First-principles data

Within DFT (PBEsol), A15 Mo3Pt (space group Pm-3n) is found to have a density of 13.17 g/cm³ and a states at Fermi level of 0.95 per eV per atom.
Cs2KLuI6 (space group Fm-3m) was studied in r²SCAN+rVV10, where its density equals 4.31 g/cm³, its energy above competing phases equals 39 meV/atom and its cohesive energy equals 3.24 eV/atom.
Within DFT (r2SCAN), YAgS2 (space group P3m1) is found to have a density of 4.64 g/cm³, an energy above competing phases of 8 meV/atom and a cohesive energy of 4.78 eV/atom.
δ-H₂Nb was studied in DFT (r2SCAN), where its density equals 6.71 g/cm³, its energy above competing phases equals -31 meV/atom, its cohesive energy equals 3.97 eV/atom and its states at Fermi level equals 0.31 per eV per atom. Experimentally, it has a cohesive energy of 4.13 eV per atom.
antiperovskite AlCe₃N was studied in DFT (r2SCAN), where its density equals 6.47 g/cm³, its energy above competing phases equals -27 meV/atom, its cohesive energy equals 4.94 eV/atom and its states at Fermi level equals 1.15 per eV per atom.
Within r²SCAN+rVV10, BrSbSr₂ (space group R-3m, No. 166) is found to have a density of 4.33 g/cm³, an energy above competing phases of 45 meV/atom and a cohesive energy of 3.74 eV/atom.
CeTl (space group Pmmm, No. 47) was studied in DFT (r2SCAN), where its density equals 9.88 g/cm³, its energy above competing phases equals -35 meV/atom, its cohesive energy equals 3.46 eV/atom and its states at Fermi level equals 1.39 per eV per atom.
Within DFT (r2SCAN), antiperovskite AlLa₃N (space group Pm-3m, No. 221) is found to have a density of 5.73 g/cm³, an energy above competing phases of -65 meV/atom, a cohesive energy of 4.92 eV/atom and a states at Fermi level of 0.46 per eV per atom.